amorphous mixed oxide of indium, gallium and zinc in the atomic proportions 1:3:6, Zn atom (neighbours O at 1.94, 1.96, 1.99 and 2.03 Å; H at 1.81 Å; nearest metal Zn at 2.84 Å; 1.81 Å from the defect) at interstitial H (charge 0; as H on metal; nearest metals Zn at 1.8 Å, Zn at 2.4 Å, Ga at 2.7 Å, Ga at 2.8 Å and In at 3.3 Å) by LAK on r2SCAN geometries (remark: a learned potential made the glass; the structure isn't a minimum in HSE06; the isotropic part lacks core polarization; this form is never the stable one in HSE06) => isotropic ⁶⁷Zn hyperfine coupling constant -54.2 MHz, ⁶⁷Zn hyperfine coupling A_xx (smallest-magnitude principal value) -40.8 MHz, intermediate-magnitude ⁶⁷Zn A-tensor principal component -50.3 MHz, largest-magnitude principal component of the zinc-67 hyperfine interaction -71.7 MHz
low-density a-InGaZnO4 (ρ = 4.75 g/cm³), O atom (bonded to 1 In, 1 Ga and 1 Zn; 2.89 Å from the defect) at interstitial H (charge +1; as a hydroxyl; nearest metals Zn at 2.4 Å, Ga at 2.5 Å, Ga at 2.6 Å, In at 2.8 Å and In at 3.0 Å) by r2SCAN (remark: not checked against measurements; a learned potential made the glass; includes a lasting rearrangement of the glass; without the cell's charged background, about 0.2 eV higher per unit of positive charge; with the core hole its sign may differ) => O 1s BE shift (initial state only) vs. mean O BE of the defect-free film 0.21 eV, initial-state contribution to the O 1s binding energy shift, referenced to the same atom with no defect present 0.11 eV
isolated K adatom on free-standing graphene containing a Stone-Wales defect, at the relaxed adatom position by r2SCAN+rVV10 (remark: this method missed its lab check) => out-of-plane distance from the center plane of the sheet 2.49 Å
P21/c monoclinic phase of Hf0.5Zr0.5O2 with Fe dopants at 6.25% of cation sites and charge-neutralizing O vacancies at 1.56% of sites, unstressed, disorder represented by a single Hf15Zr15Fe2O63 quasirandom cell by r2SCAN+rVV10 => monoclinic cell angle 99.2 °, unit-cell volume per cation site 34.48 Å³, M_tot per cell (spin only, FM start) 10 μ_B
a-Al2O3 with an OH site density of 7.2 sites/nm², reaction O-H* + Hf(MeCp)2Me2 → O-Hf(MeCp)Me2* + MeCpH (Hf(MeCp)2Me2 = dimethylbis(methylcyclopentadienyl)hafnium), surface cell area 2.22 nm² by HSE06-D3(BJ)//r2SCAN+rVV10 (remark: r2SCAN+rVV10 missed its lab check on barriers; includes a surface proton's move; one patch of a glass that a learned potential made; the slab has a lower form) => reaction barrier from the adsorbed state 0.97 eV
the reaction CH3C(C)CH* → CH3CCH* + C* on Al/Ni-terminated NiAl(110) by r2SCAN+rVV10//rev-vdW-DF2 (remark: not checked against measurements) => ΔE_rxn (species adsorbed separately) -0.11 eV
methylated amorphous SiO2 as a model for SiOCH, with 2.8 Si–CH3 nm⁻² and 1.4 OH nm⁻², bis(acetylacetonato)dicarbonylruthenium adsorbed, surface cell area 1.45 nm² by r2SCAN+rVV10 (remark: not checked against measurements; one patch of a glass that a learned potential made; the slab may have a lower form) => E_ads of the molecule (negative = bound) -1.08 eV
amorphous mixed oxide of indium, gallium and zinc in the atomic proportions 2:2:1, O atom (bonded to 3 In; 3.91 Å from the defect) at interstitial H (charge -1; as H on metal; nearest metals In at 1.9 Å, In at 2.0 Å, In at 2.2 Å, Zn at 2.9 Å and Ga at 3.2 Å) by r2SCAN (remark: such values missed their lab check; a learned potential made the glass; usually not the lowest form at this charge) => ¹⁷O quadrupolar coupling constant C_Q 4.34 MHz, asymmetry η_Q of the quadrupole coupling tensor 0.41
reaction Ir(EtCp)(chd)* + O* → Ir(chd)* + cyclo[C(CH2CH3)(O)CHCHCHCH]* on Ir(111), chd: 1,3-cyclohexadiene by rev-vdW-DF2 (remark: this method puts whole depositions too far uphill) => ΔE_rxn (species adsorbed separately) -2.47 eV
an extra V atom in amorphous WN, relaxed from the largest voids, mean over sites by PBEsol on r2SCAN geometries (remark: not checked against measurements; a learned potential made the glass) => insertion energy relative to bulk V -1.33 eV
ferroelectric orthorhombic HfO2, As interstitial migration, path: the lowest for long-range travel along one line, charge -1 by r2SCAN (remark: a rival form or path lies close; it may have changed its form; not checked against measurements) => diffusion barrier at +2% equibiaxial strain in the (001) plane 1.218 eV
otherwise hydrogen-terminated Si(001) 2x1 surface, reaction SbH3(g) → SbH2* + H* (dissociative adsorption) at the two atoms of one dimer (bare Ge and bare Ge), 2.36 nm² supercell by transition-state theory on HSE06-D3(BJ)//r2SCAN+rVV10 (remark: r2SCAN+rVV10 missed its lab check on barriers) => log10 r (r in s⁻¹ per free site), from the gas phase at 1 Torr and 400 °C 4.3, log10 r (r in s⁻¹ per free site), from the gas phase at 1 Torr and 600 °C 3.8, log10 r (r in s⁻¹ per free site), from the gas phase at 1 Torr and 800 °C 3.6, log10 r (r in s⁻¹ per free site), from the gas phase at 1 Torr and 1000 °C 3.4, log₁₀ of the first-order rate constant for reaction from the adsorbed state, in s⁻¹, at 400 °C 7.8, log₁₀ of the first-order rate constant for reaction from the adsorbed state, in s⁻¹, at 600 °C 8.8